First-principles data

r2SCAN+SOC predicts that Ta2P3 [P-6m2] has a calculated bandgap of 0.00 eV.